{"compound": "freestanding (001)-oriented HfO2 thin film 6 cation layers thick, cut from the ferroelectric orthorhombic Pca2_1 phase", "system": "polar c direction, ε∥ = -3% (biaxial), each 25 Å² cell carrying 1 extra OH⁻ on its positive surface and 1 extra H⁺ on its negative surface", "method": "r2SCAN+rVV10", "remark": "not checked against measurements", "in-plane stress along the cell's 4.86 Å edge (of the equally strained bulk crystal, positive if tensile) [GPa]": -16.14, "in-plane stress perpendicular to the cell's 4.86 Å edge (of the equally strained bulk crystal, positive if tensile) [GPa]": -17.71, "in-plane shear stress magnitude along the cell's 4.86 Å edge (of the equally strained bulk crystal) [GPa]": 0.03, "surface stress along the cell's 4.86 Å edge (positive if tensile) [N/m]": 3.66, "surface stress perpendicular to the cell's 4.86 Å edge (positive if tensile) [N/m]": 0.57, "magnitude of the shear surface stress along the cell's 4.86 Å edge [N/m]": 2.01}